When MnMgTl2O6 in R3 is calculated with DFT (r2SCAN), the me* is 0.37 m0.
We ran r²SCAN+rVV10 on C8H16CuIN4S2 in C2/c and found that its me* is 2.90 m0.